Simulation summary

We ran r²SCAN on monoclinic BiSn2Ag(100) surface (space group P21/m) (7.9 Å film) and found that its E_vac − E_F is 4.0 eV.